## gaseous dichlorobis(cyclopentadienyl)titanium (TiCp2Cl2), C atom (bonded to H, 2 C and Ti; one of 10 alike), isolated gas-phase molecule
r2SCAN+rVV10 results
bond length C-H: 1.08 Å
shortest bond length C-C: 1.40 Å
longest bond length C-C: 1.42 Å
bond length C-Ti: 2.40 Å

## clean m-ZrO2(-111), C atom (bonded to H, O and 2 C) of intact adsorbed iPrOH, adsorbate coverage of 0.75 per nm²
r2SCAN+rVV10 results
bond length C-H: 1.10 Å
bond length C-O: 1.44 Å
bond length C-C: 1.51 Å
height above the adsorbate-free surface's top heavy atom: 1.9 Å

## (111)-oriented CoSi2 with a bare surface ending in the atomic planes Si, Co, Si, C atom (in CHO; bonded to H and O, and to Co of the surface) of reacted HCOOH (split into OH (on Si) and CHO (on Co and Si)), adsorbate coverage of 0.91 per nm²
r2SCAN+rVV10 results
remark: other products may be lower
bond length C-H: 1.09 Å
bond length C-O: 1.31 Å
bond length C-Co (to the surface): 1.84 Å
height above the adsorbate-free surface's top heavy atom: 1.3 Å

## Ir(111) slab with a p(2×2) array of O adatoms in threefold fcc positions (¼ monolayer), C atom (bonded to 3 H and C; one of 2 alike) of intact adsorbed iPrOH, adsorbate coverage of 0.98 per nm²
r2SCAN+rVV10 results
bond length C-H: 1.09 Å
bond length C-C: 1.51 Å
height above the adsorbate-free surface's top heavy atom: 3.0 Å

## bare Mo(110), C atom (in C4H4S; bonded to H, C and S, and to Mo of the surface) of reacted thiophene (rearranged), coverage 0.89 per nm²
r2SCAN+rVV10 results
remark: other products may be lower
bond length C-H: 1.09 Å
bond length C-C: 1.43 Å
bond length C-S: 1.79 Å
bond length C-Mo (to the surface): 2.20 Å
height above the adsorbate-free surface's top heavy atom: 2.3 Å

## hydroxyl-covered monoclinic HfO2(-111) with OH densities of 2.3 nm⁻² (terminal) and 2.3 nm⁻² (bridging), C atom (bonded to H, C and N; 1.5 Å above the adsorbate-free surface's top heavy atom) of intact adsorbed imidazole, adsorbate coverage of 0.76 per nm²
r2SCAN+rVV10 results
bond length C-H: 1.08 Å
bond length C-C: 1.36 Å
bond length C-N: 1.38 Å

## amorphous SiO2 with 4.1 Si-CH3 per nm², C atom (in a molecule with no bond to the surface; bonded to 3 H and S) of intact adsorbed MeSO3H, coverage 0.69 per nm²
r2SCAN+rVV10 results
remark: one small patch, and a learned potential made the glass
bond length C-H: 1.09 Å
bond length C-S: 1.77 Å
height above the adsorbate-free surface's top heavy atom: -2.3 Å

## bare amorphous InGaZnO4, C atom (in CH3; bonded to 3 H, and to In of the surface) of reacted (3-dimethylaminopropyl)dimethylindium (split into C6H15InN (on O) and CH3 (on In)), coverage 0.86 per nm²
r2SCAN+rVV10 results
remark: one small patch, and a learned potential made the glass; other products may be lower
bond length C-H: 1.09 Å
bond length C-In (to the surface): 2.17 Å
height above the adsorbate-free surface's top heavy atom: 0.8 Å

## Ru(0001), with a quarter layer of O in hcp hollows (2×2), C atom (bonded to 3 H and C; one of 2 alike) of intact adsorbed Ru(EtCp)2, coverage 0.99 per nm²
r2SCAN+rVV10 results
bond length C-H: 1.09 Å
bond length C-C: 1.53 Å
height above the adsorbate-free surface's top heavy atom: 3.2 Å

## hydroxyl-terminated α-Al2O3(0001) at a bridging OH coverage of 15.3 nm⁻², C atom (in C4H10AlO; bonded to H, O and 2 C) of the adsorbed product of the step O-H* + AlMe2(OiPr) → O-AlMe(OiPr)* + CH4, adsorbate coverage of 0.73 per nm²
r2SCAN+rVV10 results
remark: the product may have lower forms
bond length C-H: 1.10 Å
bond length C-O: 1.41 Å
bond length C-C: 1.52 Å
height above the adsorbate-free surface's top heavy atom: 3.4 Å

## bare NiSi(010), in the setting Pnma, whose b is the shortest axis, C atom (bonded to 3 H and Zn) of intact adsorbed ZnMe2, coverage 0.89 per nm²
r2SCAN+rVV10 results
remark: the thin slab distorts; the surface is metastable, as it has a lower form; at best metastable, as a reacted form is lower
bond length C-H: 1.09 Å
bond length C-Zn: 2.00 Å
height above the adsorbate-free surface's top heavy atom: 2.7 Å

## bare TiN(100) surface, C atom (bonded to 3 H and C; one of 2 alike) of intact adsorbed iPrOH, adsorbate coverage of 0.86 per nm²
r2SCAN+rVV10 results
bond length C-H: 1.09 Å
bond length C-C: 1.51 Å
height above the adsorbate-free surface's top heavy atom: 3.4 Å

## (OH + H)/Si(100)-(2×1) (one pair per dimer, all OH on one side of the row), C atom (in C11H24N3Zr; bonded to 3 H and N; C-N 1.47 Å; one of 4 alike) of reacted ZrCp(NMe2)3 (turned into C11H24N3Zr (with H from the slab, on O)), adsorbate coverage of 0.85 per nm²
r2SCAN+rVV10 results
remark: other products may be lower
bond length C-H: 1.09 Å
height above the adsorbate-free surface's top heavy atom: 1.5 Å

## gaseous tris(N,N'-diisopropylformamidinato)indium (In(iPr-fmd)3), C atom (bonded to H and 2 N; one of 3 alike), isolated gas-phase molecule
r2SCAN+rVV10 results
bond length C-H: 1.10 Å
bond length C-N: 1.32 Å

## amorphous Si3N4 (NH2: 4.3 nm⁻², NH: 4.3 nm⁻²), C atom (in C7H6O; bonded to H and 2 C; one of 5 alike) of reacted benzaldehyde (inserted into a surface Si-N bond), adsorbate coverage of 0.86 per nm²
r2SCAN+rVV10 results
remark: one small patch, and a learned potential made the glass; the surface is metastable, as it has a lower form; other products may be lower
bond length C-H: 1.08 Å
bond length C-C: 1.39 Å
height above the adsorbate-free surface's top heavy atom: 2.8 Å

## bare InP(110) surface, C atom (bonded to 3 H and C) of intact adsorbed EtOH, adsorbate coverage of 0.68 per nm²
r2SCAN+rVV10 results
bond length C-H: 1.09 Å
bond length C-C: 1.50 Å
height above the adsorbate-free surface's top heavy atom: 3.1 Å

## gaseous (1,3-cyclohexadiene)(methylcyclopentadienyl)iridium (Ir(MeCp)(chd)), C atom (bonded to H, 2 C and Ir; C-C 1.42 to 1.43 Å, C-Ir 2.27 Å; one of 2 alike), isolated gas-phase molecule
r2SCAN+rVV10 results
bond length C-H: 1.08 Å

## gaseous acetonitrile (MeCN), C atom (bonded to 3 H and C), isolated gas-phase molecule
r2SCAN+rVV10 results
bond length C-H: 1.09 Å
bond length C-C: 1.45 Å

## gaseous vinyltrimethylsilane (SiMe3(vinyl)), C atom (bonded to H, C and Si), isolated gas-phase molecule
r2SCAN+rVV10 results
bond length C-H: 1.09 Å
bond length C-C: 1.33 Å
bond length C-Si: 1.87 Å

## bare AlN(10-10) surface, C atom (in C3H9Si; bonded to 3 H and Si, and to Al of the surface) of reacted SiMe3Cl (split into C3H9Si (on Al and N) and Cl (on Al)), adsorbate coverage of 1.08 per nm²
r2SCAN+rVV10 results
remark: other products may be lower
bond length C-H: 1.10 Å
bond length C-Si: 1.95 Å
bond length C-Al (to the surface): 2.26 Å
height above the adsorbate-free surface's top heavy atom: 2.1 Å

## bare C54-TiSi2(001), C atom (bonded to H and 2 C; one of 4 alike) of intact adsorbed benzotriazole, coverage 0.64 per nm²
r2SCAN+rVV10 results
remark: the thin slab distorts; the surface is metastable, as it has a lower form
bond length C-H: 1.08 Å
shortest bond length C-C: 1.39 Å
longest bond length C-C: 1.40 Å
height above the adsorbate-free surface's top heavy atom: 4.0 Å

## hydroxylated wurtzite ZnO(0001) surface with 5.6 OH per nm² in bridge sites, C atom (in C2H6Ga; bonded to 3 H and Ga; one of 2 alike) of reacted GaMe3 (split into C2H6Ga (on O) and CH3 (on Zn)), adsorbate coverage of 0.92 per nm²
r2SCAN+rVV10 results
remark: the slab has an unscreened polarization field; other products may be lower
bond length C-H: 1.09 Å
bond length C-Ga: 1.96 Å
height above the adsorbate-free surface's top heavy atom: 3.4 Å

## pristine tungsten (110) substrate, C atom (in C4H9S; bonded to 2 H, C and S) of reacted BuSH (split into C4H9S (on W) and H (on W)), adsorbate coverage of 0.88 per nm²
r2SCAN+rVV10 results
remark: other products may be lower
bond length C-H: 1.09 Å
bond length C-C: 1.52 Å
bond length C-S: 1.85 Å
height above the adsorbate-free surface's top heavy atom: 3.6 Å

## bare Cu(111), C atom (in C6H16NSi; bonded to H, N and 2 C; one of 2 alike) of reacted SiH3(NiPr2) (split into C6H16NSi (on Cu) and H (on Cu)), coverage 1.14 per nm²
r2SCAN+rVV10 results
remark: other products may be lower
bond length C-H: 1.09 Å
bond length C-N: 1.47 Å
bond length C-C: 1.53 Å
height above the adsorbate-free surface's top heavy atom: 4.4 Å